Calculated properties

The reaction N2H4(g) + C2H5* → N2H3* + C2H6(g) (exchange with a surface group; the molecule's H atom bonds to the surface group's C atom, and the rest of the molecule stays on the surface) at a surface Ga atom on otherwise clean GaN(10-10) (a neighbouring N bears H, 1.32 nm² cell) was studied in HSE06-D3(BJ)//r2SCAN+rVV10 (remark: not checked against measurements), where its E$_{ads}$ of the unreacted molecule (negative = bound) equals -2.11 eV, its ΔE$_{rxn}$ from the separated reactants to the separated products equals -0.41 eV, its energy change from separated reactants to products still adsorbed on the surface equals -0.85 eV and its energy of desorption of the gaseous product equals 0.44 eV.
Within r2SCAN on HSE06 geometries, F on O's site next to Zr on Y's site in cubic Y2O3 in Ia-3 (charge +1, spin 1/2, on the Y site with 6 O at a mean 2.28 Å, about C1 symmetry, nucleus: O with 1 Zr at 2.06 Å and 3 Y at 2.27 to 2.33 Å, 2.06 Å from the atom with the most spin) (remark: in a test radical the isotropic part was over 25% off the all-electron value) is found to have an isotropic hyperfine interaction with the oxygen-17 nucleus of -15.2 MHz and a ¹⁷O dipolar hyperfine coupling T (A∥ = a$_{iso}$ + 2T) of -6.21 MHz.
Interstitial Pt in cubic lanthanum sesquioxide was studied in r2SCAN with HSE06 band edges (remark: a lower state may be missing; the guest may have taken a host atom's site; a further charge may be stable), where its lowest stable charge state equals -2 e.
Within HSE06 + transition-state theory with r2SCAN prefactors, interstitial H in amorphous In-W oxide (In:W = 14:1) (mean over samples) (remark: a learned potential made the glass; the activation energy is too high, to judge by measurements on In-Ga-Zn oxides) is found to have an E$_a$(D) of the defect (q = +1, 100–400 °C) of 1.23 eV.
Within r2SCAN ΔSCF, an O atom (neighbours Ga at 1.86 Å (which has 4 O), Zn at 1.96 Å (4 O), Zn at 2.04 Å (4 O), Zn at 2.05 Å (2 O); 2.43 Å from the defect) at an O vacancy with one H 2.6 Å away (charge -1; as H on metal; the missing O was bonded to 1 Ga and 2 Zn; the metals nearest to the vacant site are Zn at 1.4 Å, Zn at 1.5 Å, Zn at 1.8 Å, Ga at 2.5 Å and Zn at 2.9 Å) in amorphous Ga-Zn mixed oxide with a molar Ga-to-Zn ratio of 1:5 (remark: not checked against measurements; a learned potential made the glass; it may ionize in a larger cell; metals trap two of the electrons, and in HSE06 such forms are almost never as stable as charge +1; without the cell's charged background, about 0.2 eV higher per unit of positive charge) is found to have a ΔE$_B$(O 1s) with respect to the pristine-film O average of 0.93 eV.
Within HSE06, N substituting for O at the (100) twin boundary in monoclinic HfO2 (charge -1, one solute atom per 1.10 nm²) (remark: not checked against measurements; no finite-size charge correction) is found to have a segregation energy at the most stable site, relative to a substitutional site in bulk HfO$_2$ (negative = favorable segregation) of -0.05 eV.
Within r2SCAN, cubic ZrN (zirconium(III) nitride) in Fm$\bar{3}$m, #225 (tensile axis ∥ [110], all other σ$_{ij}$ = 0) (remark: not checked against measurements; approximate; only a few wavevectors were tested) is found to have a critical true stress σ$_c$ (phonon instability occurs first) of 43.1 GPa and a tensile ε$_{eng}$ at instability onset of 20.7 %.
the reaction MoOF4* → MoOF3* + F* on Mo(110) precovered with 14.3 Al per nm² (1.12 nm² cell) was studied in harmonic transition-state theory on rev-vdW-DF2 (remark: this method missed its lab check on clean surfaces' barriers; an adsorbed state may be short-lived; it may split as it lands; may be too fast, as any rise to the separated fragments isn't counted), where its log10(k$_f$/s⁻¹) at 200 °C equals 10.5, its log10(k$_f$/s⁻¹) at 300 °C equals 10.9 and its log10(k$_f$/s⁻¹) at 400 °C equals 11.2.
Within ωB97M-V//ωB97X-D3(BJ), gaseous Y(OH)(OEt)2 (name: diethoxo(hydroxo)yttrium) is found to have an Y(5s) character of the attached electron's orbital at the anion's equilibrium geometry of 45 %, an Y(4d) character of the attached electron's orbital at the anion's equilibrium geometry of 17 %, a fraction of the excess-electron orbital not spanned by the occupied free-atom shells at the anion equilibrium geometry of 35 % and a root-mean-square (RMS) radius of the orbital occupied by the extra electron in the geometry-optimized anion of 2.9 Å.
Within r2SCAN, an O atom (bonded to 1 In and 3 Ga; 3.14 Å from the defect) at two interstitial H from a split H2 (charge 0; as one H on metal and a hydroxyl; the metals nearest to either H are In at 1.7 Å, Zn at 2.5 Å, Ga at 2.6 Å, In at 2.6 Å and Ga at 3.0 Å) in non-crystalline In–Ga–Zn oxide with [In]:[Ga]:[Zn] = 2:1:1 (remark: not checked against measurements; a learned potential made the glass; the structure isn't a minimum in HSE06; with the core hole its sign may differ) is found to have an initial-state ΔBE(O 1s) vs. the O mean in the defect-free film of -0.09 eV and an O 1s BE shift (initial state only, same atom, defective minus pristine) of -0.13 eV.
The reaction N-H* + Cu(hfac)(vtms) → N-Cu(vtms)* + Hhfac (first ligand exchange; vtms = vinyltrimethylsilane) on β-Si$_3$N$_4$(0001) terminated with 6.0 NH$_2$ and 6.0 NH groups per nm² (1.50 nm² supercell) was studied in r2SCAN+rVV10 (remark: this method missed its lab check on barriers; the saddle may be that of another motion), where its forward barrier from the adsorbed state equals 2.04 eV, its ΔE‡ relative to separated reactants equals 0.68 eV, its reverse barrier height measured from the adsorbed product state equals 0.05 eV and its overall barrier height including desorption, max(E$_j$ − E$_i$) over all states i and later states j equals 2.67 eV.
An Al atom (bonded to 2 C and Cl, and to F of the surface) of intact adsorbed AlMe2Cl on (0001) surface of AlN with three fluorine atoms for every four outermost aluminum atoms (adsorbate coverage of 1.00 per nm²) was studied in r2SCAN ΔSCF on r2SCAN+rVV10 geometries (remark: its lab check passed, but had no case like this; the slab has an unscreened polarization field; the slab's own field lowers the top's lines by roughly 0.55 eV against the substrate's; at best metastable, as a reacted form is lower; a bond of the surface opens), where its Al 2p3/2 CLS relative to the substrate component equals 1.13 eV and its initial-state contribution to the Al 2p3/2 core-level shift relative to the substrate peak equals 0.52 eV.
F/Nb(110) with 4.3 F atoms nm⁻² adsorbed on the originally clean surface (0.92 nm² surface cell) was studied in r2SCAN+rVV10 (remark: this method missed its lab check on level shifts), where its vacuum level relative to the Fermi level equals 4.48 eV and its work function shift with respect to the unmodified surface equals -0.21 eV.
Se replacing As adjacent to Si replacing As in zinc-blende gallium monoarsenide in F$\bar{4}$3m, #216 (charge 0, atom: Si with 4 Ga at 2.37 to 2.38 Å, part of the defect) was studied in r2SCAN, where its ground-state q$_{Bader}$(Si) equals -0.08 e.
Within r2SCAN on HSE06 geometries, C on O's site next to F on O's site in monoclinic ZrO2 in P21/c (charge 0, spin 1/2, on the O site with 4 Zr at a mean 2.21 Å and the O site with 3 Zr at a mean 2.09 Å, about C1 symmetry, nucleus: Zr with 5 O at 2.09 to 2.17 Å, 1 F at 2.22 Å and 1 C at 2.24 Å, 2.24 Å from the atom with the most spin) (remark: this charge is never the stable one) is found to have a C$_Q$(⁹¹Zr) of -37.3 MHz and a local spin population from Voronoi analysis of 0.061 electrons.
A Ti atom (bonded to 4 O, and to O of the surface) of intact adsorbed Ti(OMe)4 on Ir(111) surface with a 1/4 ML (2×2) oxygen overlayer in fcc hollow sites (adsorbate coverage of 0.98 per nm²) was studied in PBEsol ΔSCF on r2SCAN+rVV10 geometries (remark: its lab check passed, but had no case like this; its calibration, in a metal, may not carry over; a bond of the surface opens; less sure for a transition metal in a compound), where its Ti 2p3/2 core-level binding energy relative to E$_F$ (calibrated against one experimental peak) equals 455.64 eV.
the elementary step (CH3)2NNH2* ⟶ CH3N(CH2)NH2* + H* on a Rh(111) surface precovered with hexafluoroacetylacetonate at 1.3 nm⁻² (1.57 nm² cell, hfac: hexafluoroacetylacetonate) was studied in harmonic transition-state theory on RPBE//rev-vdW-DF2 (remark: may be too fast, as any rise to the separated fragments isn't counted), where its log10(k$_f$/s⁻¹) at 200 °C equals 3.4, its log10(k$_f$/s⁻¹) at 300 °C equals 5.0 and its log10(k$_f$/s⁻¹) at 400 °C equals 6.2.
CH$_3$C(CH$_3$)OH(a) → CH$_3$C(CH$_2$)OH(a) + H(a) on the Pt(111) facet was studied in RPBE//rev-vdW-DF2 (remark: not checked against measurements), where its ΔE$_{rxn}$ (species adsorbed separately) equals -0.07 eV.
Within TASK on r2SCAN+rVV10 geometries, Mo-site-doped 2H-MoSe$_2$ (P63/mmc) with an atomic ratio Fe/(Mo + Fe) of 4.17% (6.7×10²⁰ cm⁻³) (bulk layered crystal, periodic neutral dopants, undoped r2SCAN+rVV10 lattice, site symmetry mm2, no SOC) (remark: not checked against measurements; another form is close in energy, and other methods may prefer it; other states lie between the host-like edges) is found to have a computed ΔE$_g$ on doping (host-like band edges) of -0.062 eV.
The reaction H* + H* → H2(g) (recombinative desorption) at two bonded surface atoms (Ga-H and Bi-H) on otherwise clean (110)-oriented GaAs surface (1.35 nm² surface cell) was studied in rev-vdW-DF2//r2SCAN+rVV10 (remark: not checked against measurements), where its net reaction energy to the desorbed, separated products equals -0.60 eV, its energy change of reaction up to the adsorbed products equals -0.64 eV and its energy of desorption of the gaseous product equals 0.04 eV.
the solution-phase reaction CH$_3$C(O)OOH + SiH$_3$(OH) → CH$_3$COOH + SiH$_2$(OH)$_2$ (solvent: water) (1 M in pure H2O, no dissociation, no explicit solvent waters) was studied in DLPNO-CCSD(T)/CBS//B3LYP-D4 plus ωB97M-V/SMD solvation (remark: checked against only a few measurements), where its free energy of reaction ΔG$_r$ (T = 25 °C) equals -454.2 kJ mol⁻¹.
a wurtzite AlN(0001) film sandwiched between two Al(111) electrodes under short-circuit boundary conditions (8 cation planes thick, fcc Al strained to fit the film, abrupt single-domain model, polarized from bottom to top, with one N vacancy in the layer of cation plane 4 from the bottom, one per 58 Å², neutral cell, planes counted from the interface that the polarization points away from) was studied in r2SCAN+rVV10 (remark: not checked against measurements; an electrode reconstructed), where its layer-resolved density of states at E$_F$ for cation layer 7 equals 0.0043 per eV per cation and its layer-resolved density of states at E$_F$ for cation layer 8 equals 0.035 per eV per cation.
An O atom (bonded to 2 Ga and 1 Zn at 1.85 to 1.96 Å) in amorphous InGaZnO$_4$ cooled from the melt at 3 K/ps (melt-quench model no. 6, without defects) was studied in r2SCAN with semicore states (remark: such values missed their lab check; a learned potential made the glass), where its ¹⁷O C_Q equals 4.82 MHz.
Interstitial Ag in sinoite (disilicon dinitride oxide) (in the lowest-energy configuration along its migration path) was studied in PBEsol (remark: not checked against measurements), where its defect relaxation volume for q = 0 equals 9.5 Å^3.